DFT results

compound & space group & system & theory & result \\
\hline
Hf5NbFe4 & P4/mmm & (101) surface, 9.2 Å film & DFT-r2SCAN & DOS within ~0.2 eV of EF 0.827 states/eV per atom; near-EF spin polarization -10.76 %; maximum site-projected spin moment 2.779 Bohr magnetons \\
Sc2Au2Zn3 & C2/m & - & r2SCAN+rVV10 & DOS within ~0.2 eV of EF 0.485 states/eV per atom \\
Sr2Rh & - & (111) film, about 8 Å thick, with Ca for the outermost Sr & DFT-r2SCAN & DOS within ~0.2 eV of EF 1.035 states/eV per atom \\
WRh2 & Pnma, orthorhombic & (010) surface plane, 6.5 Å film & DFT-r2SCAN & DOS within ~0.2 eV of EF 0.982 states/eV per atom \\
TaCrAlC & P-6m2 & (11-20) surface, 7.4 Å film & DFT-r2SCAN & DOS within ~0.2 eV of EF 0.394 states/eV per atom; near-EF spin polarization 31.19 % \\
TiVC & R3m, rhombohedral & (11-20) surface plane, 7.5 Å film & v2-sregTM & DOS within ~0.2 eV of EF 0.935 states/eV per atom \\
La2BiTe & R-3m, rhombohedral & - & MVS & DOS within ~0.2 eV of EF 0.462 states/eV per atom; avg. Fermi velocity vF 5.784 10⁵ m/s \\
Sc3IrGa2Al3 & P-62m, hexagonal & (10-10) surface plane, 23.0 Å film & DFT-r2SCAN & DOS within ~0.2 eV of EF 0.430 states/eV per atom \\
Au3Ag4Sn2 & C2/m, monoclinic & - & r2SCAN+SOC & DOS within ~0.2 eV of EF 0.321 states/eV per atom \\
ZrTi2C3 & I4/mmm, tetragonal & (110) surface plane, 4.4 Å film & DFT-r2SCAN & DOS within ~0.2 eV of EF 0.169 states/eV per atom \\
Hf3IrAu2Al3 & P-62m, hexagonal & (10-10) surface plane, 5.8 Å film & r2SCAN+SOC & DOS within ~0.2 eV of EF 0.695 states/eV per atom \\
SrCuAs & P-6m2 & - & DFT-PBEsol & DOS within ~0.2 eV of EF 0.250 states/eV per atom; avg. Fermi velocity vF 3.502 10⁵ m/s; Hill-averaged shear modulus GH 42.26 GPa; aggregate Young's modulus Y (VRH) 104.3 GPa; elastic tensor component C11 148.5 GPa; elastic tensor component C12 47.98 GPa \\
LiPdH & P4/mmm, tetragonal & (110) surface plane, 15.6 Å film & DFT-r2SCAN & DOS within ~0.2 eV of EF 0.141 states/eV per atom \\
Zr3Ti3Ge2Si & P-62m, hexagonal & (10-10) surface plane, 12.1 Å film & DFT-HSE06 & DOS within ~0.2 eV of EF 0.526 states/eV per atom \\
VNi2Ga & P4/mmm, tetragonal & (110) surface plane, 7.4 Å film & DFT (LDA) & DOS within ~0.2 eV of EF 0.873 states/eV per atom \\
calcium metal & - & (0001) slab, about 13 Å thick & DFT-r2SCAN & DOS within ~0.2 eV of EF 1.165 states/eV per atom \\
MgLaPt4Al2 & R-3m, rhombohedral & (11-20) surface plane, 10.7 Å film & TASK & DOS within ~0.2 eV of EF 0.348 states/eV per atom \\
AlB2-type magnesium diboride & - & (10-11) surface plane, 12.7 Å film & optB86b-vdW & DOS within ~0.2 eV of EF 0.249 states/eV per atom \\
Sc3Pd2 & P4/mmm, tetragonal & (110) surface plane, 4.6 Å film & DFT-HSE06 & DOS within ~0.2 eV of EF 0.730 states/eV per atom \\
Fe8Al3 & R-3m, rhombohedral & (10-11) surface plane, 10.3 Å film & DFT-PBEsol & DOS within ~0.2 eV of EF 0.825 states/eV per atom; near-EF spin polarization -35.19 %; maximum site-projected spin moment 2.648 Bohr magnetons \\
1T-tantalum carbosulfide & - & 2D form, 2 layers & r2SCAN+rVV10 & DOS within ~0.2 eV of EF 0.265 states/eV per atom \\
Cu2I3 & Cc & (010) surface, 12.3 Å film & BEEF-vdW & DOS within ~0.2 eV of EF 0.962 states/eV per atom \\
Sc5Ru4Au & P4/mmm & - & SOGGA & DOS within ~0.2 eV of EF 0.629 states/eV per atom \\
HT-TiPtGe & Pnma & (010) surface, 5.8 Å film & MS-PBEl & DOS within ~0.2 eV of EF 0.859 states/eV per atom \\
Y5Pd4In & P4/mmm, tetragonal & (101) surface plane, 3.4 Å film & DFT-HSE06 & DOS within ~0.2 eV of EF 0.741 states/eV per atom \\
Ni3Cu2Ga & P-3m1, trigonal & (11-20) surface plane, 7.9 Å film & HSE12s & DOS within ~0.2 eV of EF 0.249 states/eV per atom \\
SrFeCoSi2 & I-4m2, tetragonal & - & BLYP & DOS within ~0.2 eV of EF 0.601 states/eV per atom \\
YPt2Al & P63/mmc, hexagonal & - & MVS & DOS within ~0.2 eV of EF 0.500 states/eV per atom \\
FeCo2 & C2/m, monoclinic & (110) surface plane, 6.8 Å film & DFT-PBEsol & DOS within ~0.2 eV of EF 0.998 states/eV per atom; near-EF spin polarization -58.46 %; maximum site-projected spin moment 2.827 Bohr magnetons \\
L21 TiPd2Al & - & (110) surface plane, 19.7 Å film & DFT-PBEsol & DOS within ~0.2 eV of EF 0.761 states/eV per atom \\
YCu4 & I4/mmm, tetragonal & (001) surface plane, 8.9 Å film & DFT-PBEsol & DOS within ~0.2 eV of EF 0.560 states/eV per atom \\
ordered HfSb0.5As0.25P0.25 & P-3m1, trigonal & (11-20) surface plane, 3.8 Å film & DFT-r2SCAN & DOS within ~0.2 eV of EF 0.516 states/eV per atom \\